Computed values

PET-OMat-S (machine-learned potential) gives chalcopyrite silver gallium disulfide a softest optical mode frequency at q = 0 (negative if unstable) of 36.49 cm^-1.
r2SCANh predicts that rock-salt lanthanum mononitride (Fm-3m) has a theoretical smallest direct gap of 0.783 eV.
HSE03+SOC gives K5AuO2Te (P4/mmm) a theoretical band-gap energy of 2.09 eV.
PET-OMat-S (machine-learned potential) predicts that cubic MgScIrSi (F-43m) has a softest optical mode frequency at q = 0 (negative if unstable) of 137.4 cm^-1, an average lattice thermal conductivity at 300 K of 2.457 W/m·K and a directionally averaged lattice thermal conductivity at 300 K without isotope scattering of 2.480 W/m·K.
HSE12s predicts that Hf2B (R-3m) has a density of electronic states g(E) within roughly 0.2 eV on either side of the Fermi level of 0.449 states/eV per atom.
hybrid DFT (HSE06) gives rhombohedral Lu2Y2GaN5 (R-3m) (in the unit cell of Lu2In2GaN5) a theoretical smallest direct gap of 1.971 eV.
hybrid DFT (HSE06) predicts that tetragonal VAu (P4/nmm) has a theoretical band-gap energy of 0.00 eV.
PET-OMAD-S (machine-learned potential) predicts that tetragonal NbPt (P4/mmm) has an elastic modulus C44 of 145.8 GPa, a polycrystalline Poisson's ratio ν (Hill average) of 0.270, a longitudinal acoustic velocity (polycrystalline average) of 4.996 km/s, a transverse acoustic velocity v_T in polycrystalline form of 2.804 km/s and a θ_D from the mean sound velocity of 370.1 K.
DFT (r2SCAN) gives rhombohedral ordered BeHgSe1.5Te0.5 (R3m) a volume per atom of 24.3 Å³/atom.
DFT (r2SCAN) predicts that HfNiCuAl (F-43m) has a ΔE_f of -0.51 eV atom⁻¹.
DFT (PBEsol) predicts that MgRh2AgB (P4/mmm) (remark: doubtful) has a phonon-induced electrical resistivity parallel to the basal plane at 300 K of 43.20 uOhm cm, a phonon contribution to the c-axis resistivity at 300 K of 34.07 uOhm cm, an electron-phonon mass enhancement parameter λ of 0.198 and an electronic mean free path ℓ at 300 K of 16.37 nm.
hybrid DFT (HSE06) predicts that Be2SSe (P-4m2) has a theoretical band-gap energy of 3.43 eV.
optPBE-vdW predicts that Ti3Co2Ag (P4/mmm) has a density of electronic states g(E) within roughly 0.4 eV on either side of the Fermi level of 1.157 states/eV per atom, a DOS spin polarization near E_F of 16.90 % and a largest single-site spin moment (m_max) of 0.734 Bohr magnetons.
DFT (r2SCAN) predicts that Eu3Mg2Cu2P4 (P-3m1) (remark: without LO-TO splitting) has a highest-frequency Γ mode without LO–TO splitting of 355 cm^-1.
BEEF-vdW predicts that TiTa3V2N6 (R32) (on the lattice of TiTa3Nb2N6) has a theoretical band-gap energy of 0.00 eV.
HSE03 gives gamma-molybdenum monocarbide (P-6m2) (+2% equibiaxial strain in (0001)) a softest optical mode frequency at q = 0 (negative if unstable) of 519.5 cm^-1.
PBEsol+D3(BJ) predicts that rhombohedral zinc monoxide (R3m) (under uniaxial strain of +4.5% in the [0001] direction, other dimensions fixed) has a strain energy of 15.45 meV per atom and a tension-positive uniaxial stress of 9.328 GPa.
DFT (PBEsol) predicts that trigonal ordered GaP0.5As0.25Sb0.25 (P3m1) (-2% uniaxial deformation along [1-100]) has a strain energy of 2.649 meV per atom and a tension-positive uniaxial stress of -2.069 GPa.
sX-LDA predicts that A-type yttrium sesquioxide (P-3m1) has a theoretical smallest direct gap of 5.696 eV. In the lab, Y2O3 (cubic, Ia-3) shows a band gap of 5.6 eV.
WC gives tetragonal ordered AlP0.4As0.6 (I-4m2) a ΔE_f of -0.53 eV atom⁻¹.
DFT (r2SCAN) gives orthorhombic TiTa3Si2 (Fmm2) (+1% equibiaxial strain in (001)) a volume per atom of 16.1 Å³/atom.
DFT (PBEsol) gives triclinic HgGaAlTe3Se (P1) an incompressibility of 31 GPa.
BEEF-vdW predicts that rhombohedral Ga3BP4 (R3m) has a ΔE_f of -0.24 eV atom⁻¹.
DFT (PBEsol) gives triclinic Cs2Au2ZrS3Se (P1) a calculated density of 6.131 g cm⁻³, a mean nearest-neighbor separation of 2.705 Å, an a-axis lattice constant of 6.017 Å, a b lattice parameter of 6.020 Å, a cell length c of 7.545 Å and an average Au-site bond length (4 nearest neighbors) of 2.560 Å.
DFT (r2SCAN) predicts that trigonal YScAlN3 (P3m1) (under uniaxial strain of +1.6% in the [1-100] direction, other dimensions fixed) has a mean nearest-neighbor separation of 2.226 Å, a minimum first-shell distance around Al of 2.152 Å and a longest Al–X distance (X = first-shell neighbor) of 2.207 Å.
PET-OMat-S (machine-learned potential) gives rhombohedral ordered Si0.5Ge0.3Sn0.2 (R3m) (pressure: 1 GPa) a volume per atom of 23.9 Å³/atom.
DFT (PBEsol) gives trigonal Ni3Co2Cu (P-3m1) a softest optical mode frequency at q = 0 (negative if unstable) of 42.13 cm^-1.
HISS predicts that Ta6ZnGa2Al3 (C2) has a theoretical band-gap energy of 0.00 eV.
PBEsol+DMFT gives FeRh3Al2 (P4/mmm) (+3% uniaxial strain along [100]) a largest screened d-shell local moment in the paramagnetic phase of 2.967 Bohr magnetons and a maximum instantaneous local moment of a d shell of 3.094 Bohr magnetons.
TM predicts that trigonal In4Al2AsSb5 (P3m1) (-2% equibiaxial strain in (0001)) has a strain energy of 7.876 meV per atom and an average in-plane stress (tensile positive) of -2.059 GPa.
DFT (r2SCAN) predicts that LaIrGe2Sn (I4mm) has a density of electronic states g(E) within roughly 0.2 eV on either side of the Fermi level of 0.340 states/eV per atom.
r2SCAN+SOC gives tetragonal VFe2ZnN (P4/mmm) (remark: not the ground state) a density of electronic states g(E) within roughly 0.2 eV on either side of the Fermi level of 0.612 states/eV per atom, a largest single-site spin moment (m_max) of 2.578 Bohr magnetons and a maximum magnitude of the site-projected orbital moment of 0.048 Bohr magnetons.